First-principles data

Within ωB97X-D3(BJ), gaseous Ni(SiHCl2)(tmeda)Cl (tmeda: tetramethylethylenediamine) is found to have a molecular dipole moment of 10.34 D.
Within PW6B95-D3(BJ)//ωB97X-D3(BJ), the gas-phase abstraction Ta(CH3)3Cl2 + Cl → Ta(CH2)(CH3)2Cl2 + HCl (remark: the same calculation in ωB97M-V missed its lab check on transition metals' reaction enthalpies) is found to have an enthalpy change of the reaction at 298 K of -27.5 kJ/mol.
Within HSE06, amorphous indium silicon oxide (In:Si = 14:1 in atomic ratio) with interstitial hydrogen (sample average) (remark: a learned potential made the glass; the activation energy is too high, to judge by measurements on In-Ga-Zn oxides) is found to have an activation energy for long-range migration out of the deepest trap site, charge +1 of 1.28 eV.
Within RPBE, Ti (hcp) bicrystal with a (10-16) symmetric tilt boundary, rotation axis [1-210] (remark: the same calculation in r2SCAN missed its lab check) is found to have a grain boundary energy of 0.784 J m-2.
Within PBEsol on HSE06 geometries, an Al–Mg defect pair (Al(Si)–Mg(Si)) in 4H-SiC (4H polytype, charge -1, spin 1, on the hexagonal site of Si and the quasi-cubic site of Si, about Cs symmetry, nucleus: Si with 4 C at 1.82 to 1.90 Å, 1.82 Å from the atom with the most spin, mean of 2 alike) (remark: the isotropic part lacks core polarization) is found to have an isotropic ²⁹Si hyperfine parameter A_iso of 9.66 MHz and an axial spin-dipolar term b of the ²⁹Si A-tensor (A∥ = a_iso + 2b) of 0.12 MHz.
A Zr–H defect pair (Zr(Y)–H(i)) in cubic Y2O3 (Ia-3) (charge -1, spin 1/2, on the Y site with 6 O at a mean 2.28 Å, about C1 symmetry, nucleus: H with 4 Y at 2.28 to 2.35 Å and 5 O at 2.53 to 2.60 Å, part of the defect, 4.43 Å from the atom with the most spin) was studied in HSE06, where its weakest principal component of the ¹H hyperfine interaction equals -0.55 MHz, its ¹H principal hyperfine coupling constant (intermediate in magnitude) equals -0.62 MHz and its ¹H A-tensor principal component of greatest magnitude equals 1.04 MHz.
An ordered monolayer of the thiol C6H5F9S (R-SH → RS* + H*, R = 1H,1H,2H,2H-perfluorohexyl, H* on a surface anion) on bare monoclinic HfO2(001) was studied in rev-vdW-DF2 (remark: not checked against measurements; the surface may rebuild to a lower form; a small difference, which magnifies errors), where its reaction energy per additional molecule as coverage goes from 2.53 to 3.79 nm⁻² (negative if favourable) equals -1.6 eV.
the reaction Rh(MeCp)(chd)* → Rh(cyclo[C(CH2)CHCHCHCH])(chd)* + H* on Rh(111) precovered with 7.6 O per nm² (1.57 nm² cell, chd: 1,3-cyclohexadiene) was studied in harmonic transition-state theory on rev-vdW-DF2 (remark: this method missed its lab check on clean surfaces' barriers; includes a transfer of charge that depends on the cell, and is probably overstated; the layer has a lower arrangement that the search missed; the barrier may be too high, as the path starts above the reactants' lowest state; the layer rearranges into a higher form than its reference, and a lower one may exist; the search may have missed a lower arrangement of the layer; may be too fast, as any rise to the separated fragments isn't counted), where its log10 k_fwd (s⁻¹) at 200 °C equals 4.5, its log10 k_fwd (s⁻¹) at 300 °C equals 5.8 and its log10 k_fwd (s⁻¹) at 400 °C equals 6.8.
Within HSE06 ΔSCF on r²SCAN geometries, a N–vacancy defect pair (N(O)–V(O)) in zircon (ZrSiO4) (charge -1, atom: N with 1 Si at 1.67 Å and 2 Zr at 2.04 to 2.12 Å, part of the defect) (remark: such values missed their lab check) is found to have a N 1s core-level binding energy shift relative to substitutional N on the O site in charge state -1 of 0.24 eV.
Within LAK on r²SCAN geometries, a Ga atom (bonded to 4 O at 1.77 to 1.97 Å) in In-Ga-O in the amorphous phase (In:Ga at. ratio 1:2) (pristine structure from quench run 6) (remark: such values missed their lab check; a learned potential made the glass) is found to have a ⁷¹Ga quadrupole coupling constant (C_Q) of -27.7 MHz.
Within HSE06 on r²SCAN geometries, an H atom (of a hydroxyl; nearest O at 0.977 and 1.92 Å; its O has Ga at 1.84 Å (which has 4 O), Ga at 1.95 Å (5 O)) at interstitial H (charge +1; as a hydroxyl; nearest metals Ga at 2.4 Å, Ga at 2.4 Å, Ga at 2.8 Å, Zn at 2.9 Å and Ga at 3.0 Å) in Ga-Zn-O in the amorphous phase (Ga:Zn at. ratio 5:1) (remark: such values missed their lab check, which had only other elements; a learned potential made the glass) is found to have a ²H NMR quadrupolar coupling parameter C_Q of 0.260 MHz and a η_Q of 0.09.
Within RPBE//rev-vdW-DF2, the reaction ScCl3* + Si* → ScCl2* + SiCl* on Sc/Si-terminated ScSi(010) (axes c < a < b) (remark: this method puts whole depositions too far uphill; a bond is so stretched that an adsorbate may be little more than its pieces) is found to have a reaction energy at infinite separation of the adsorbed species of 1.83 eV.
The reaction Si-C + H2S → Si-SH + H-C of one molecule with one Si-C bond in Si32C16O48H32 supercell representing OSG (SiCOH) with one CH2 bridge per three oxygen bridges (scissile bond of 1.87 Å chosen to give a low-energy transition structure, attacked Si center bearing 2 O and 2 C, departing C bearing 2 H and 2 Si, angled 109°, 110° and 111° from that bond) was studied in rev-vdW-DF2 on r²SCAN+rVV10 geometries (remark: the same calculation in r2SCAN+rVV10 missed its lab check on reaction energies; the glass is a bond-switching model), where its energy of reaction from the separated gas molecule and glass, negative when energetically favored equals 0.38 eV.
Within RPBE on rescaled r²SCAN geometries, Cu on one Ru site paired with F displaced from the center of a second, vacant Ru site in ruthenium (P6_3/mmc) (supercell size: 96 sites) (remark: the same calculation in r2SCAN missed its lab check on indium's pairs in Cu and Ag; may include binding to the vacancy beside F) is found to have a maximum binding energy among the configurations examined (attraction positive) of 0.495 eV.
An Au-for-In substitution in ZnInGaO4 (R3m) (ordered structural model, uncharged defect, orientation-averaged) was studied in PBEsol (partly with r²SCAN force constants) + T-matrix and Boltzmann transport (remark: the same calculation in r2SCAN missed its lab check; the real, disordered material conducts heat much less well), where its number density of defects degrading the 300 K lattice thermal conductivity by 10% equals 5.9e+19 cm^-3.
The reaction F(g) → F(surface) on initially bare Pd(111), after adsorbing 1.3 F per nm² (0.79 nm² cell) was studied in r²SCAN+rVV10 (remark: this method missed its lab check; its electronic state is in doubt; r2SCAN+rVV10's magnetism here may be an artefact), where its integral reaction energy at this coverage, averaged from zero coverage equals -3.37 eV.